DFT results

When a 2D form of ordered Hf0.75Ti0.25S0.75Se1.25 is calculated with vdW-DF-cx, the E_vac − E_CBM is 5.5 eV.

We ran PBEsol on a CsGaH4(100) slab in #62 (4.9 Å thick film) and found that its E_vac − E_CBM is 1.4 eV.

When a (10-11)-oriented film of strontia (≈15 Å thick, O → S substitution at the outermost O sites) is calculated with r2SCAN, the E_vac − E_CBM is 5.2 eV.

We ran HSE06 on a neutral Ga-on-Te antisite in a sheet of HgGaTeI (36-atom cell) (remark: doubtful) and found that its E_vac − E_CBM is 4.9 eV.

When a Pb4CdS5(110) slab in #79 (6.5 Å thick film) is calculated with HSE06, the E_vac − E_CBM is 2.6 eV.

When a MgPb4S2Se3(11-20) slab in #160 (8.3 Å thick film) is calculated with r2SCAN (remark: doubtful: the cells may differ in a second way, such as a distortion that only some of them made, so their differences needn't come from the stated change), the E_vac − E_CBM is 3.1 eV.

When a KAuC2(110) slab in #123 (9.0 Å thick film) is calculated with r2SCAN, the E_vac − E_CBM is 2.9 eV.

We ran r2SCAN on a HCoO2(11-20) slab in #166 (11.4 Å thick film) and found that its E_vac − E_CBM is 5.0 eV.

When a CdSn2Te3(100) slab in #139 (8.8 Å thick film) is calculated with PBEsol, the E_vac − E_CBM is 4.3 eV.

When the (0001) surface of NpCl3 in P63/m (6.3 Å film) is calculated with r2SCAN, the E_vac − E_CBM is 3.3 eV.

When an ordered BeSe0.5Te0.5(110) slab in #122 (7.6 Å thick film) is calculated with PBEsol, the E_vac − E_CBM is 3.6 eV.

When an ordered Cd0.8Hg0.2S0.2Te0.8(11-20) slab in #160 (4.5 Å thick film) is calculated with HSE06, the E_vac − E_CBM is 3.3 eV.